Q: What does r2SCAN meta-GGA give for Mg3Pt2Al4 in C2/m?
A: The DOS within ~0.2 eV of EF is 0.278 states/eV per atom.